We ran r2SCAN on Ir₃ZnGa₂ (No. 123) and found that its interband ε2 (3 eV) is 13 and its interband ε2 (5 eV) is 6.5.